First-principles data

## Sc5Si3 [P6_3/mcm, no. 193], tungsten-for-scandium substitution (15-fold site), 1/30 substitution
HSE results
DOS within ~0.4 eV of EF: 0.430 states/eV per atom